DFT results

Calculations on TaVGe in P4/nmm with r²SCAN yield a color coordinate L* of 79, an a* value of -2, a CIE b* of 3 and a chroma (C*_ab) of 3.